KBiO3 (No. 12), without spin polarization / r²SCAN+rVV10 / calculated density: 5.67 g/cm^3 / cohesive energy: 3.66 eV atom⁻¹